Calculated properties

- α-cristobalite SiO2 (101) with silanol number αOH = 4.9 nm⁻² (single silanols), C atom (in a molecule with no bond to the surface; bonded to H, 2 C and Ir; C-C 1.43 Å, C-Ir 2.27 Å; one of 4 alike) of intact adsorbed (1,5-cyclooctadiene)(ethylcyclopentadienyl)iridium, adsorbed at a surface density of 0.61 × 10¹⁴ per cm²: r2SCAN ΔSCF on r2SCAN+rVV10 geometries (remark: its lab check passed, but had no case like this) C 1s BE (vs. E_vac of the adsorbate-free surface, one-point calibration to experiment) 290.11 eV
- diffusive transport of Zr in a bulk bcc Mo matrix: r2SCAN meta-GGA (remark: this method missed its lab check) energy barrier for migration of the pair formed by Zr on a Mo site and a Mo vacancy 1.47 eV
- monoclinic HfO2 [P21/c], Zr on Hf's site next to interstitial Cu, charge +2, spin 1/2, about C1 symmetry, nucleus: Cu with 4 O at 1.90 to 1.91 Å and 2 Hf at 2.55 Å, part of the defect and with the most spin: PBEsol on HSE06 geometries (remark: transition-metal guests' couplings missed their lab check; much of the isotropic part may be the PAW potential's error; the orbital term is left out, and may be large) ⁶³Cu isotropic hyperfine constant -239 MHz
- a-InGaO (In:Ga = 2:1), 48 In atoms, pristine structure from quench run 4: r2SCAN meta-GGA (remark: not checked against measurements; a learned potential made the glass) atom-to-atom spread (1σ) of the initial-state In 1s shift 0.26 eV, minimum initial-state In 1s binding energy shift relative to the mean -0.55 eV, highest initial-state In 1s core-level shift (CLS) with respect to the atoms' mean binding energy 0.57 eV
- subsurface interstitial O under the TiN(100) surface, the most weakly bound atom of an adsorbed layer of 9.8 O atoms/nm² (7 per cell), with the others left on the surface, most stable site 2.15 to 4.3 Å deep: RPBE on rescaled rev-vdW-DF2 geometries (remark: the same calculation in rev-vdW-DF2 missed its lab check on pure metals; metastable, as a structure with a displaced host atom lies over 1 eV lower; reference state: metastable, as a structure with a displaced host atom lies over 1 eV lower) energy with respect to surface-adsorbed O 3.11 eV
- wurtzite AlN [P63mc], Cl incorporated on the N sublattice (Cl_{N}), M_tot = 0 μ_B at q = +2, M_tot = 1 μ_B at q = +1: HSE06 hybrid DFT generalized coordinate change ΔQ, charge states +2/+1 1.88 amu^½ Å, peak atomic displacement for the +2/+1 charge-state pair 0.24 Å
- adsorbate-free Au(111), Mo atom (in Cl4Mo; bonded to 4 Cl, and to 2 Au of the surface) of the adsorbed product of the step MoCl5 → MoCl4* + Cl*, adsorbed at a surface density of 0.86 × 10¹⁴ per cm²: PBEsol ΔSCF on r2SCAN+rVV10 geometries (remark: its lab check passed, but had no case like this; the real surface's full reconstruction is left out; its calibration, in a metal, may not carry over; the product may have lower forms; about the mean of a spin-split line; less sure for a transition metal in a compound) Mo 3d5/2 BE (vs. EF, one-point calibration to experiment) 228.48 eV
- 4H-SiC, Re incorporated on the Si sublattice (Re_{Si}), 4H polytype, charge +1, spin 1, on the quasi-cubic site of Si, about C3v symmetry, nucleus: C with 4 Si at 1.88 Å, 4.82 Å from the atom with the most spin, mean of 3 alike: PBEsol on HSE06 geometries A_iso(¹³C) 1.71 MHz, ¹³C anisotropic hyperfine parameter b (A∥ = a + 2b) 0.47 MHz, atomic spin population (Voronoi partitioning) 0.007 electrons